DFT results

Within r2SCAN, an antimony substitutional on titanium in rhombohedral barium titanate is found to have an unpaired electron count at charge +1 of 0.0 and an unpaired electron count at charge 0 of 1.

B on Sb's site in Al2SbAs in P-4m2 (an ordered alloy) was studied in r2SCAN+rVV10, where its unpaired electron count at charge -1 equals 1, its unpaired electron count at charge -2 equals 0.0 and its m$_{loc}$(B), q = -1, PAW-sphere projection equals 0.17 μ_B.

The copper interstitial in alpha-niobium dioxide in I4$_{1}$/a, no. 88 was studied in r2SCAN (remark: the spin is unsure; a lower state may be missing), where its unpaired electron count at charge +3 equals 0.0, its unpaired electron count at charge +2 equals 1 and its unpaired electron count at charge +1 equals 0.0.

Within r2SCAN, a niobium substitutional on lithium in ferroelectric lithium tantalate (remark: the spin is unsure) is found to have an unpaired electron count at charge +4 of 0.0, an unpaired electron count at charge +3 of 1, an unpaired electron count at charge -1 of 1, an unpaired electron count at charge -2 of 0.0, a m$_{loc}$(Nb), q = +3, PAW-sphere projection of 0.67 μ_B and a m$_{loc}$(Nb), q = -1, PAW-sphere projection of 0.57 μ_B.